Calculated properties

Formula & Space group & Method & Result \\
\hline
(S$_{4}$)(PF$_{6}$)$_{2}$ & C2/m & r2SCAN+D4 & magnetic moment 0.00 μB per atom \\
CaBeSiO$_{4}$ & I-4 & HSE & magnetic moment 0.00 μB per atom \\
Gd2NiAu & Fm-3m & GGA-PBE & enthalpy of formation -0.55 eV/atom \\
CsBeF$_{3}$ & Cmc2$_{1}$ & DD-r2SCANH with spin-orbit coupling & calculated bandgap energy 12.62 eV \\